Simulation summary

HSE06 hybrid DFT run on BeCuGaS₃ in Cm, No. 8 finished: calculated bandgap = 2.6 eV
r2SCAN meta-GGA run on C49 TiSi2 in Cmcm, +3% uniaxial strain along [001] (remark: without LO-TO splitting) finished: ω_max(Γ) = 451 cm⁻¹
PET-OMAD-S (machine-learned potential) run on SrAgIBr₅ in P1, No. 1 finished: cell volume per atom = 36 Å3/atom
WC run on BaSr2Ga3 in P-1 finished: heat of formation = -0.4 eV atom⁻¹
r2SCAN+D3(BJ) run on WReS3Te in P3m1 (remark: without LO-TO splitting) finished: ω_max(Γ) = 433 cm⁻¹
DFT-LDA run on NbCu in P4/mmm, No. 123 finished: lowest zone-center optical phonon frequency (negative if imaginary) = 182.5 cm⁻¹
SCAN+rVV10 run on chalcopyrite BeSnAs₂ finished: cell volume per atom = 22 Å3/atom
r2SCAN+D3(BJ)-ATM+SOC run on ordered Cd₀.₄Hg₀.₄Zn₀.₂Se in R3m, No. 160 finished: heat of formation = -0.6 eV atom⁻¹